Q: What does PET-OMAD-S (machine-learned potential) give for a neutral Ge vacancy in Pt2GeSi [Pmma] (32-atom cell, from the pure elements)?
A: The formation energy is 1.18 eV.